| Crystal | Symmetry | Case | Theory | Remark | Result |
|---|---|---|---|---|---|
| clean Ru(0001) | - | surface Ru atom (bonded to 9 Ru, and to Ti of the adsorbate; level with the adsorbate-free surface's top heavy atom; one of 2 alike) beside the adsorbed product of the step Ti(NMe2)3* → Ti(NMe2)2* + NMe2* (earlier: Ti(NMe2)4 dissociates at its bond to NMe2), coverage = 0.99/nm2 | RPBE ΔSCF on r²SCAN+rVV10 geometries | its lab check passed, but had no case like this; the product may have lower forms | core-level Ru 3d5/2 binding energy (from the Fermi level, calibrated to one measured line) 279.58 eV; core-level Ru 3d5/2 binding-energy shift (relative to the substrate's own line) -0.41 eV |
| the gas-phase dissociative electron attachment e⁻ + Si(nPr)Cl3 → Si(nPr)Cl2⁻ + Cl | - | - | PBE0-D3(BJ)//ωB97X-D3(BJ) | not checked against measurements | thermochemical threshold energy at 0 K 2.62 eV |
| beta-N4Si3 | - | Se_N defect, 3-coordinate N site, mean N–Si bond length 1.73 Å, spin-only moments 1 μB (charge +2) and 0 μB (charge +1), charge +1 in a higher-lying local minimum | r²SCAN + one-dimensional multiphonon theory with HSE06 coupling | one charge would lose its carrier to a band; such values missed their lab check badly, and real capture can be far faster | direct multiphonon capture cross-section at 300 K (hole capture at charge +1) 2e-22 cm² |
| clean Mo(110) | - | reaction C6H13* → C6H12 + H* at a full inhibitor layer of hexanethiol (bound by HexSH → C6H13* + S* + ½ H2; 2.6 per nm²), A = 1.54 nm² per cell | transition-state theory on optB88-vdW//r²SCAN+rVV10 | r2SCAN+rVV10 missed its lab check on layers' densities and losses | Arrhenius activation energy of the forward reaction (250 °C) 0.24 eV; log10 of the rate constant of the forward reaction in s⁻¹ (250 °C) 11.1; log10 of the reverse rate constant in s⁻¹ (250 °C) 10.6; Arrhenius activation energy of desorption of the gaseous product (250 °C) 1.18 eV; log10 of the rate constant of desorption of the gaseous product in s⁻¹ (250 °C) 7.3 |
| rutile TiO2 | - | (111) film clamped to the lattice of IrO2, space group Cm | PBEsol | not checked against measurements; its symmetry isn't settled | strain energy relative to the stress-free cell 31.3 meV per formula unit; mean in-plane stress (positive if tensile) -2.6 GPa; strain imposed on the film's plane through the basal lattice constant (positive if tensile) -2.63 %; strain imposed on the film's plane through lattice constant c (positive if tensile) 7.32 % |
| wurtzite BeO | - | Li_Be-B_Be associate, q = 0, point group Cs | HSE06 at r²SCAN's lattice | - | bond length B-O (the shortest at the defect) 1.453 Å; mean distance from Li to 4 O neighbours (for the defect's Li) 1.815 Å |
| a-InGaZnO (In:Ga:Zn = 3:1:2) | - | O vacancy (charge +1; the missing O was bonded to 3 In and 1 Ga; nearest metals In at 2.0 Å, In at 2.2 Å, In at 2.3 Å, Ga at 2.9 Å and Zn at 3.2 Å) | HSE06 | not checked against measurements; a learned potential made the glass | energy relative to the mean of the two neighbouring charge states (positive if this form is never stable) 0.70 eV |
| intergranular diffusion of Ga along the Σ5 (310)[001] symmetrical tilt boundary in fcc Au | - | - | r²SCAN | this method missed its lab check | migration barrier of the pair of substitutional Ga and a vacancy on Au sites (along [001]) 0.38 eV; migration barrier of the pair of substitutional Ga and a vacancy on Au sites (along [1-30]) 0.38 eV; migration barrier of the Ga interstitial or interstitialcy (along [001]) 0.31 eV; migration barrier of the Ga interstitial or interstitialcy (along [1-30]) 0.51 eV |
| ordered In0.125Al0.875N | No. 8 | Si_i defect, ordered alloy phase, element-referenced silicon chemical potential: -2.71 eV | r²SCAN with HSE06 band edges | a lower state may be missing; not converged with the cell's size; an unsure finite-size correction; not checked against measurements | formation energy with Fermi level at valence band top (charge +3) 1.94 eV; formation energy with Fermi level at valence band top (charge +2) 3.94 eV |
| amorphous indium zinc oxide with an atomic In:Zn ratio of 1:3 | - | O atom (bonded to 1 In and 3 Zn; 3.25 Å from the defect) at interstitial H (charge +1; as a hydroxyl; nearest metals Zn at 2.2 Å, Zn at 2.3 Å, In at 2.7 Å, In at 2.8 Å and Zn at 2.9 Å) | LAK on r²SCAN geometries | such values missed their lab check; a learned potential made the glass | quadrupole coupling C_Q of ¹⁷O -1.19 MHz |
| a Si dangling bond (backed by two Si and one Ge) near the interface of HfO2/SiO2 on Si0.75Ge0.25(001) strained to Si | - | 0.4 Å into the Si0.75Ge0.25 from interface 1, the upper (001) face of Si0.75Ge0.25 against SiO2, total charge 0, reaction: among the atoms of Si• + HF, a step that breaks Ge-Si, Hf-F and O-H and forms Si-F and Si-H | LC-ωPBE + transition-state theory with a kT/h prefactor | one path at one site in one model; a more direct path may be much lower; not checked against measurements | log10 of the zero-point-corrected forward rate per second (at 125 °C) -23.9; log10 of the zero-point-corrected forward rate per second (at 400 °C) -8.6; log10 of the zero-point-corrected reverse rate per second (at 125 °C) -13.0; log10 of the zero-point-corrected reverse rate per second (at 400 °C) -2.2 |
| low-density non-crystalline InGaZnO4 (mass density 4.75 g/cm³) | - | O atom (bonded to 3 In at 2.06 to 2.12 Å), pristine, quenched model 3 | r²SCAN with semicore states | such values missed their lab check; a learned potential made the glass | quadrupole coupling C_Q of ¹⁷O 4.15 MHz |
| NiSi(111) surface reaction SiHN(C(CH3)(NCH(CH3)2))(CH(CH3)2) → SiN(C(CH3)(NCH(CH3)2))(CH(CH3)2) + H (Ni/Si termination, all species adsorbed) | - | - | rev-vdW-DF2 | the surface itself rearranges | Si-H distance in the transition state (breaking bond) 1.96 Å; magnitude of the transition state's imaginary frequency (rigid slab) 409 cm-1; net Bader charge on the adsorbate in the transition state -0.62 e; zero-point correction to the forward barrier -0.06 eV |
| gas-phase dissociation V(OiPr)2⁺ → V(OiPr)⁺ + OiPr | - | - | ωB97M-V//ωB97X-D3(BJ) | not checked against measurements | dissociation energy at 0 K 4.21 eV |
| N2OSi2 | No. 36 | Zn_Si defect, μ_tot(q = +1) = 3 μB, μ_tot(q = 0) = 2 μB, q = 0 in a metastable atomic configuration | r²SCAN | the spin is unsure; from an extrapolated curve; such values missed their lab check | relaxation energy (charge +1, from the geometry of charge 0) 0.49 eV; Huang Rhys factor (charge +1, from the geometry of charge 0) 7.3 |
| gaseous BeI2 | - | name: beryllium diiodide | PBE0-D3(BJ)//ωB97X-D3(BJ) | not checked against measurements | vertical ionization energy 9.56 eV; adiabatic ionization energy 9.60 eV; adiabatic electron affinity 0.81 eV; anion vertical detachment energy 1.75 eV |